Computed values

a free film of θ (C2/m) Al2O3, with water at a chemical potential of -1.0 eV from a free molecule's energy at 0 K, from bulk and surface energies alone by r2SCAN+rVV10 (remark: this method missed its lab check; rough under about 2 nm) → thickness below which it is more stable than the α (corundum, R-3c) phase (at that phase's density) 1.1 nm